First-principles data

Within r2SCAN+rVV10, RbSbO3 [P6322] is found to have a hole self-trapping energy of 1.12 eV and a depth of the self-trapped hole's level of 2.78 eV. Within r2SCAN+rVV10, Bi3Sb2S2 [#166] is found to have a formation energy of 0.0 eV per atom. a NaLiTlMgSbSe4(11-20) slab [#160] was studied in r2SCAN+rVV10, where its surface energy equals 0.5 J/m². BaGe2O5 (barium digermanate) [#64] was studied in HSE06 hybrid DFT, where its computed least direct gap equals 3.96 eV, its computed band gap with spin-orbit coupling equals 3.96 eV, its density equals 6.12 g/cm³ and its energy above competing phases equals 59 meV/atom. KHf10O2N9 [#164] was studied in r2SCAN meta-GGA, where its volume equals 12 Å³ per atom. Sm5Pt2Sb [I4/mcm] was studied in r2SCAN meta-GGA, where its shear modulus equals 24 GPa and its Young's modulus equals 65 GPa. The (102) surface of LaRhAsO [P4/nmm] was studied in r2SCAN meta-GGA, where its adsorption energy of whole H2 in r2SCAN equals -0.11 eV. the zinc beryllium sulfide Zn23Be2S24 [#1] was studied in r2SCAN meta-GGA, where its bulk modulus equals 76 GPa. Within r2SCAN+U, Cu2O3 (copper sesquioxide) [#43] (no spin) is found to have a density of 5.89 g/cm³. an ordered RbCuTe0.5S0.5(101) slab [#11] was studied in r2SCAN meta-GGA, where its surface energy equals 0.2 J/m². Within r2SCAN meta-GGA, a (010)-oriented surface of barium scandium oxide Ba2Sc2O5 [#46] is found to have a surface energy of 1.1 J/m². A (001)-oriented surface of MoPt2 intermetallic [#71] was studied in r2SCAN meta-GGA, where its work function equals 5.5 eV. Within r2SCAN+U, PbNiV2O8 [C2/m] is found to have a computed least direct gap of 1.98 eV. the iron tin selenide Fe6SnSe14 [#2] (no spin) was studied in r2SCAN+rVV10, where its density equals 6.97 g/cm³ and its cohesive energy equals 3.67 eV/atom. Within an optimally tuned hybrid (PBE-based), ilmenite sodium metabismuthate [#148] is found to have a tuned share of exact exchange at short range of 19.4 % and a spread of the Wannier function that it's tuned on of 0.93 Å². BeWO4 (beryllium tungstate) [#216] was studied in r2SCAN meta-GGA, where its density equals 3.58 g/cm³, its energy above competing phases equals 45 meV/atom and its cohesive energy equals 6.34 eV/atom. ordered K0.5Na0.5NbTe2 [#58] was studied in r2SCAN+rVV10, where its bulk modulus equals 51 GPa. Within r2SCANh, Cd15PbGe8Si8P32 [#3] is found to have a computed band gap with spin-orbit coupling of 1.05 eV. the yttrium niobium selenide YNb3Se6 [#182] was studied in r2SCAN meta-GGA, where its volume equals 23 Å³ per atom. Within r2SCAN+rVV10, BaZnSbF [P4/nmm] is found to have a formation energy of -2.0 eV per atom. Within r2SCAN meta-GGA, the magnesium hafnium arsenide MgHfAs2 [#156] is found to have a formation energy of -0.9 eV per atom. A neutral missing Cd atom in lithium cadmium aluminum arsenide LiCdAl3As4 [#215] (Cd-rich) was studied in r2SCAN meta-GGA, where its formation energy equals 2.9 eV. the lithium aluminum tin sulfide LiAlSn2S4 [#2] was studied in HSE06+D3, where its computed least direct gap equals 2.32 eV, its computed band gap with spin-orbit coupling equals 2.23 eV, its density equals 3.87 g/cm³ and its energy above competing phases equals 72 meV/atom. the lutetium indium oxide LuIn3O6 [#155] was studied in r2SCAN meta-GGA, where its volume equals 13 Å³ per atom.